Computed values

Task: estimate the r2SCAN+rVV10//rev-vdW-DF2 result for the reaction CCC(C)O* → CCCC* + O* on Ru(10-11) (remark: not checked against measurements).
Answer: reaction energy for separately adsorbed reactants and products -0.64 eV

Q: What does r2SCAN+rVV10 give for the reaction C3H9OSi* + H2 → C3H10OSi + H* at a full inhibitor layer of (dimethylamino)trimethylsilane (bound by SiMe3(NMe2) + H* → SiC3H9* + C2H7N; 2.7 per nm²) on OH-terminated a-MoO3 (4.1 OH/nm²) as a model for molybdenum native oxide (in-plane cell area 1.46 nm²) (remark: this method missed its lab check on layers' densities and losses; one patch of a glass that a learned potential made)?
A: The ΔE, separated reactants → adsorbed products is 0.82 eV, the reaction energy to the fully separated products, referenced to the separated reactants is 1.48 eV and the energy of desorption of the volatile product is 0.66 eV.

Task: estimate the r2SCAN on r2SCAN+rVV10 geometries result for the reaction Ta-O + H2O → Ta-OH + H-O of one molecule with one Ta-O bond in amorphous Ta2O5 (at one 1.81 Å bond picked as typical, with the attacked Ta bonded to 5 O, and the leaving O to 2 Ta at an angle of 141° to the bond) (remark: the same calculation in r2SCAN+rVV10 missed its lab check on reaction energies; a learned potential made the glass; the search is unsure in glasses with a metal; the attacked bond doesn't fully break).
Answer: reaction energy ΔE referenced to the isolated molecule and the bare glass, negative if favorable 0.21 eV

Task: estimate the RPBE//rev-vdW-DF2 result for the reaction Mo((CH3)3CN)2Cl2* + Al(CH3)2* → Mo((CH3)3CN)2Cl* + Al(CH3)2Cl* on Mo(110) (remark: this method puts whole depositions too far uphill).
Answer: reaction energy for separately adsorbed reactants and products 0.40 eV

Task: estimate the rev-vdW-DF2//r2SCAN+rVV10 result for the reaction [C4H9S]* + HfCl4 → Cl* + [C4H9S]HfCl3 at a full inhibitor layer of butanethiol (bound by BuSH + OH* → C4H9S* + H2O; 3.0 per nm²) on hydroxylated monoclinic ZrO2 (-111) surface with a bridging OH density of 4.5 nm⁻² (in-plane cell area 1.33 nm²) (remark: not checked against measurements).
Answer: reaction energy to the fully separated products, referenced to the separated reactants 0.79 eV

Task: estimate the r2SCAN+rVV10 result for the reaction O-H* + Mo(NMe2)4 → O-Mo(NMe2)3* + HNMe2 (Mo(NMe2)4 = tetrakis(dimethylamido)molybdenum) at a full inhibitor layer of bis(dimethylamino)dimethylsilane (bound by SiMe2(NMe2)2 + H* → SiC4H12N* + C2H7N; 1.8 per nm²) on amorphous Al2O3 with 7.2×10¹⁴ OH/cm² (in-plane cell area 1.11 nm²) (remark: not checked against measurements; its electronic state is in doubt; one patch of a glass that a learned potential made; the slab has a lower form).
Answer: ΔE, separated reactants → adsorbed products 0.02 eV

Q: What does optB88-vdW//rev-vdW-DF2 give for the surface reaction Ti(NH)I2(ads) → Ti(HI)NI(ads) on TiN(100) with N/Ti termination (remark: this method puts whole depositions too far uphill)?
A: The reaction energy for separately adsorbed reactants and products is 2.56 eV.

Q: What does r2SCAN+rVV10 give for the reaction O-[C5H10F3Si]* + Ru(EtCp)2 → O-Ru(EtCp)* + [C5H10F3Si]EtCp (Ru(EtCp)2 = bis(ethylcyclopentadienyl)ruthenium) at a full inhibitor layer of (dimethylamino)dimethyl(3,3,3-trifluoropropyl)silane (bound by SiMe2(C2H4CF3)(NMe2) + H* → SiC5H10F3* + C2H7N; 0.7 per nm²) on methylated amorphous SiO2 (a model of SiOCH), with 2.8 Si-CH3 and 1.4 OH per nm² (1.45 nm² cell) (remark: not checked against measurements; one patch of a glass that a learned potential made; the slab may have a lower form)?
A: The ΔE, separated reactants → adsorbed products is 2.43 eV and the reaction energy to the fully separated products, referenced to the separated reactants is 3.70 eV.

Q: What does HSE06-D3(BJ)//r2SCAN+rVV10 give for the reaction N-H* + Ru(tmm)(CO)3 → N-Ru(CO)3(tmm·H)* (Ru(tmm)(CO)3 = tricarbonyl(trimethylenemethane)ruthenium) on amorphous Si3N4 with 4.3 NH2 and 4.3 NH per nm² (1.16 nm² cell) (remark: not checked against measurements; its edge-sharing tetrahedra may be unusually reactive; one patch of a glass that a learned potential made; the reference surface relaxed to a lower form; the slab has a lower form)?
A: The ΔE, separated reactants → adsorbed products is -0.42 eV.

Task: estimate the optB88-vdW//rev-vdW-DF2 result for Rh(CH3CH(CH2)CH3)Cl2* + H* → RhCl2* + CH3CH(CH3)CH3* on the Al/Rh-terminated RhAl(110) surface (remark: this method puts whole depositions too far uphill).
Answer: reaction energy for separately adsorbed reactants and products -0.63 eV

Q: What does RPBE//rev-vdW-DF2 give for the reaction IrCl(CO)3* + AlCl2* → Ir(CO)3* + AlCl3* on the Al/Ir-terminated IrAl(110) surface (remark: this method puts whole depositions too far uphill)?
A: The reaction energy for separately adsorbed reactants and products is -0.76 eV.

Task: estimate the RPBE//rev-vdW-DF2 result for the reaction Si2H6* → 2 SiH3* on Si-terminated C49-TiSi2(021) (axes a < c < b) (remark: not checked against measurements).
Answer: reaction energy for separately adsorbed reactants and products -1.39 eV

Q: What does r2SCAN+rVV10//rev-vdW-DF2 give for the reaction Rh(hfac)(CO)2* + O* → Rh(CO)2* + CF3C(O)2CHC(CF3)O* on Rh(111) (hfac: hexafluoroacetylacetonate) (remark: this method puts whole depositions too far uphill; the slab's lower magnetic state isn't used)?
A: The reaction energy for separately adsorbed reactants and products is 0.96 eV.

Task: estimate the rev-vdW-DF2 result for CH2C(O)O* → CH2* + CO2* on Ni(111) (remark: not checked against measurements).
Answer: reaction energy for separately adsorbed reactants and products 0.13 eV

Q: What does RPBE//rev-vdW-DF2 give for the decomposition of adsorbed CH2NH to adsorbed CH2N and adsorbed H on silicon-terminated HfSi(210) (indexed with b < c < a) (remark: not checked against measurements)?
A: The reaction energy for separately adsorbed reactants and products is -0.09 eV.

Task: estimate the rev-vdW-DF2 result for the N-transfer step from adsorbed CH2N to the Co(0001) surface, CH2N* → CH2* + N* (remark: not checked against measurements).
Answer: reaction energy for separately adsorbed reactants and products 0.14 eV

Q: What does optB88-vdW//rev-vdW-DF2 give for the reaction Ni(CH2CHCH2)(Cp)* → Ni(cyclo[CCHCHCHCH])(CH2CHCH2)* + H* on Al/Ni-terminated NiAl(110) (remark: this method puts whole depositions too far uphill)?
A: The reaction energy for separately adsorbed reactants and products is -0.65 eV.

Task: estimate the rev-vdW-DF2 result for O atom transfer from adsorbed CH3C(O)CC(CH3)O to the Al-terminated RuAl(100) surface, leaving CH3CCC(CH3)O* (remark: not checked against measurements).
Answer: reaction energy for separately adsorbed reactants and products 0.40 eV

Q: What does r2SCAN+rVV10 give for the reaction Al(CH3)2* → AlCH3* + CH3* (decomposition of an adsorbed fragment; the group's CH3 moves to a surface Si atom that is three or more bonds from its site, and its Al atom bonds to a surface Si atom that is two bonds from its site) at the two atoms of one dimer (Si-Al(CH3)2 and Si-CH3) on Si(001)-(2×1), bare except at the reaction site (in-plane supercell area 2.36 nm²) (remark: not checked against measurements; a state with two lone dangling bonds may have a lower, spin-polarized form; the surface rearranged as it relaxed)?
A: The reaction energy is -1.13 eV.

Task: estimate the RPBE//rev-vdW-DF2 result for CH2NH2_ad → CHNH2_ad + H_ad on RhSi(011) (MnP-type, Si-terminated, axes b < a < c) (remark: not checked against measurements).
Answer: reaction energy for separately adsorbed reactants and products 0.35 eV

Task: estimate the HSE06-D3(BJ)//r2SCAN+rVV10 result for the reaction H* + H* → H2(g) (recombinative desorption) at neighbouring atoms of two dimers in one row (Si-H and Si-H) on H:Si0.5Ge0.5(001)-2×1 (in-plane supercell area 2.46 nm²) (remark: not checked against measurements; one random arrangement of the alloy).
Answer: energy change of reaction, final state = separated products 2.36 eV, reaction energy, final state = products on the surface before desorption 2.29 eV and energy required to desorb the gaseous product 0.07 eV

Q: What does RPBE//rev-vdW-DF2 give for SiH3Cl* dissociation to SiH2Cl* + H* over Si-precovered, Si-terminated CoSi2(111) (16.1 adatoms/nm²) (slab cell with a surface area of 1.12 nm²) (remark: not checked against measurements)?
A: The reaction energy for separately adsorbed reactants and products is -0.72 eV.

Q: What does rev-vdW-DF2 give for the surface step WBr5* + SiCl3* → WBr4* + SiBrCl3* on the silicon-terminated (112) face of tetragonal WSi2 (remark: this method puts whole depositions too far uphill; the surface itself rearranges)?
A: The reaction energy for separately adsorbed reactants and products is 0.96 eV.

Q: What does optB88-vdW//rev-vdW-DF2 give for SiC* dissociation to C* and Si* on the Al/Sc termination of Al3Sc(111) (remark: not checked against measurements; an adsorbed atom has sunk below the surface)?
A: The reaction energy for separately adsorbed reactants and products is -0.91 eV.